We ran r²SCAN on the (310) surface of Zn3TiGe2N6 [Pna21] (remark: may be polar) and found that its surface energy is 1.79 J/m2.
We ran GGA-PBEsol on the (001) surface of Co2InP [Pmmn] (no spin) and found that its surface energy is 1.29 J/m2.
We ran r²SCAN on the (101) surface of Ca2SnO4 [Pmc21] and found that its surface energy is 1.30 J/m2.
We ran r²SCAN on a (100) slab of AgAs4GaSi2 [I-4] and found that its surface energy is 0.63 J/m2.